Computed values

Q: What does r2SCAN give for Ac3GaO [Pm-3m]?
A: The volume per atom is 28.8 Å^3/atom.